compound & symmetry & system & theory & remark & result \\
\hline
GaIn$_2$As$_3$ & P3m1 & (11$\bar{2}$0)-oriented surface, 8.4 Å film & PBE+D3 & - & IP 4.9 eV \\
Au$_3$Pt$_3$Mo$_2$ & P4mm & - & rev-vdW-DF2 & - & mean density of states in a window of roughly ±0.4 eV centred on E$_F$ 1.534 states/eV per atom \\
GaS (gallium(II) sulfide) & R$\bar{3}$m & isolated sheet, 3 layers & PBE+D4 & - & electron affinity χ 4.0 eV \\
TaAgK$_2$S$_4$ & Fddd & (010)-oriented surface, 16.9 Å film & DFT (PBE) & - & IP 5.1 eV \\
Al$_6$Ag & C2/m & - & DFT (PBEsol) & - & cell parameter a 8.828 Å; unit-cell parameter b 4.066 Å; lattice parameter c 6.411 Å; lattice angle β of the conventional cell 96.50 deg \\
GaB$_2$P$_3$ & P3m1 & Ge$_{P}$ (next to 1 B), 1 in 12 & PET-MAD-S 1.6 (machine-learned potential) & - & energy of substitution 1.7 eV \\
Cs$_2$HF & R$\bar{3}$m & - & PBEsol+D3(BJ) & doubtful: it includes the strain energy of another functional's geometry & ΔE$_f$ -1.5 eV per atom \\
SbBr$_3$ (antimony tribromide) & C2/m & isolated sheet, 2 layers & HSE06@PBE & - & electron affinity χ 4.0 eV \\
In2Ga2AlP5 & R3m & - & DFT (PBE) & - & theoretical band gap 0.8 eV \\
Cu$_5$Ni$_5$Ce$_2$ & Amm2 & - & SevenNet-0 (machine-learned potential) & - & ΔE$_f$ -0.3 eV per atom \\
InSc$_2$YN$_4$ & P4mm & Hf$_{Sc}$ (site 1 of 2), 1 in 8 & TPSS & doubtful & net spin magnetisation per cell 0.333 μB; largest atomic spin magnetic moment 0.037 μB \\
Mo & - & (001) film, about 11 Å thick & DFT (PBEsol) & - & cell parameter a 3.128 Å; mean nearest-neighbour distance 2.653 Å; vertical height h between the lowest and highest atoms 9.092 Å \\
SnS (tin(II) sulfide) & - & isolated sheet & DFT (PBEsol) & - & theoretical band gap 1.3 eV \\
ordered Sn$_{0.5}$Ge$_{0.5}$O$_2$ & P$\bar{4}$2$_1$m & (100)-oriented surface, 9.2 Å film & optB88-vdW & - & theoretical band gap 1.5 eV \\
tellurium-I & - & I$_{Te}$, under +1% of biaxial strain in the (0001) plane, 3.7% I & PBEsol+D3 & - & theoretical E$_{gap}$ (HOMO-LUMO) 0.000 eV \\
NiFeB$_2$ & Pmn2$_1$ & (100)-oriented surface, 7.7 Å film & MACE-MPA-0 (machine-learned potential) & - & surface energy γ 2.5 J/m^2 \\